Simulation summary

DFT-r2SCAN gives CoPdPt2 (space group R-3m) an unscreened intraband plasma energy of 6.89 eV, a lowest principal unscreened plasma frequency of 4.23 eV, a −ε1/ε2 at 633 nm of 0.81, a total solar absorptance of an opaque surface of 26 %, a daylight transmittance of a 10 nm film of 20 % and a hyperbolic bandwidth of 0.00 eV.
r2SCAN+rVV10 predicts that Ac3GeSe2 (space group Immm) has an unscreened intraband plasma energy of 3.47 eV, a lowest principal unscreened plasma frequency of 3.35 eV, a first (lowest) plasmon energy of 11.91 eV, a total solar absorptance of an opaque surface of 67 %, a daylight transmittance of a 10 nm film of 58 % and a hyperbolic bandwidth of 0.00 eV.